Computed values

Within r2SCAN meta-GGA, TiO2-II (space group Pbcn) is found to have a shear modulus of 94 GPa and a Young's modulus of 248 GPa. In experiments on TiO2 (rutile, P42/mnm), the shear modulus is 112.4 GPa (298 K, isotropic average). In experiments on TiO2 (tetragonal), the Young's modulus is 280 GPa.
Within r2SCAN meta-GGA, LaIr2Si2 (space group P4/nmm) is found to have a shear modulus of 70 GPa and a Young's modulus of 186 GPa.
hexagonal VWSe₄ (space group P-6m2) was studied in r2SCAN meta-GGA, where its shear modulus equals 23 GPa and its Young's modulus equals 56 GPa.
tetragonal BaS₃ (space group P-42₁m) was studied in r2SCAN+rVV10, where its shear modulus equals 26 GPa and its Young's modulus equals 65 GPa.
Within r2SCAN+rVV10, cubic Pa₂Os₆B (space group Fm-3m) is found to have a shear modulus of 133 GPa and a Young's modulus of 347 GPa.
tetragonal LiCuIn₂Te₄ (space group I-4) was studied in r2SCAN+rVV10, where its shear modulus equals 16 GPa and its Young's modulus equals 42 GPa.
Within r2SCAN meta-GGA, W24Mo7Sn (space group Fm-3m) is found to have a shear modulus of 149 GPa and a Young's modulus of 384 GPa.
orthorhombic MnPd₃Ge₂ (space group Pnma) was studied in r2SCAN meta-GGA, where its shear modulus equals 50 GPa and its Young's modulus equals 134 GPa.
Within r2SCAN meta-GGA, cubic MgIrSn (space group F-43m) is found to have a shear modulus of 38 GPa and a Young's modulus of 102 GPa.
pyrite-type ZnSe₂ (space group Pa-3) was studied in GGA-PBEsol, where its shear modulus equals 30 GPa and its Young's modulus equals 79 GPa.
Within r2SCAN meta-GGA, cubic SrRh₂O₄ (space group Fd-3m) is found to have a shear modulus of 23.7 GPa and a Young's modulus of 67.9 GPa.
Within r2SCAN meta-GGA, elpasolite Rb₂NaYF₆ is found to have a shear modulus of 23 GPa and a Young's modulus of 58 GPa.
Within GGA-PBEsol, hexagonal Zr₅CuIn₃ (space group P-62m) is found to have a shear modulus of 47 GPa and a Young's modulus of 123 GPa.
Within r2SCAN meta-GGA, ThCr2Si2-type BaRh₂As₂ is found to have a shear modulus of 42 GPa and a Young's modulus of 107 GPa.
Within r2SCAN+rVV10, monoclinic Sc₄C₂I₅ (space group C2/m) is found to have a shear modulus of 22 GPa and a Young's modulus of 53 GPa.
MgInGaS4 (space group P4122) was studied in r2SCAN+rVV10, where its shear modulus equals 38 GPa and its Young's modulus equals 99 GPa.
Within r2SCAN meta-GGA, tetragonal GaAlSb₂ (space group I-42d) is found to have a shear modulus of 34 GPa and a Young's modulus of 84 GPa.
tetragonal CuBe₂GaTe₄ (space group I-4) was studied in r2SCAN+rVV10, where its shear modulus equals 35 GPa and its Young's modulus equals 88 GPa.
Within r2SCAN+U, triclinic MgV₃O₆ (space group P1) is found to have a shear modulus of 63 GPa and a Young's modulus of 158 GPa.
Within r2SCAN+rVV10, rhombohedral Pt₃Te₂ (space group R32) is found to have a shear modulus of 39 GPa and a Young's modulus of 106 GPa.
OsPdSb6 (space group C2/m) was studied in r2SCAN meta-GGA, where its shear modulus equals 56 GPa and its Young's modulus equals 141 GPa.
Within GGA-PBEsol, antiperovskite MgNi₃C is found to have a shear modulus of 61 GPa and a Young's modulus of 166 GPa.
Within r2SCAN+rVV10, monoclinic Ba₂Ag₂HfSe₅ (space group C2/m) is found to have a shear modulus of 25 GPa and a Young's modulus of 66 GPa.
tetragonal Sc₅BS₄ (space group I4/m) was studied in r2SCAN meta-GGA, where its shear modulus equals 74 GPa and its Young's modulus equals 179 GPa.
Within r2SCAN meta-GGA, trigonal Ta₂TeS₃ (space group P3m1) is found to have a shear modulus of 22 GPa and a Young's modulus of 54 GPa.
Within r2SCAN meta-GGA, rhombohedral Fe₄Rh₃ (space group R-3m) is found to have a shear modulus of 55 GPa and a Young's modulus of 152 GPa.
monoclinic Cu₂HgGeTeS₃ (space group Cm) was studied in r2SCAN meta-GGA, where its shear modulus equals 26 GPa and its Young's modulus equals 69 GPa.
orthorhombic Ni₄Ta₂O₉ (space group Pbcn) was studied in r2SCAN meta-GGA, where its shear modulus equals 78 GPa and its Young's modulus equals 206 GPa.
Within r2SCAN meta-GGA, orthorhombic Ti₃Ga₃Al₂ (space group Pmmm) is found to have a shear modulus of 81 GPa and a Young's modulus of 198 GPa.
Within r2SCAN+rVV10, tetragonal ErHgIn₂ (space group P4/mmm) is found to have a shear modulus of 39 GPa and a Young's modulus of 99 GPa.
Within r2SCAN meta-GGA, hexagonal Ni₃Ge (space group P6₃/mmc) is found to have a shear modulus of 73 GPa and a Young's modulus of 197 GPa.
Within r2SCAN meta-GGA, orthorhombic Zr₂Be₂Pb (space group Cmmm) is found to have a shear modulus of 74 GPa and a Young's modulus of 180 GPa.